First-principles data

SrEuNiO2Br2 in I4mm
functional: r2SCAN+U
mean Bader atomic volume of strontium: 17.0 Å3
mean Bader atomic volume of europium: 18.3 Å3
mean Bader atomic volume of nickel: 9.9 Å3
mean Bader atomic volume of oxygen: 12.5 Å3
mean Bader atomic volume of bromine: 33.6 Å3

orthorhombic NiPd2B in Pmma, #51
functional: r²SCAN
electronic DOS at the Fermi energy: 0.44 per eV per atom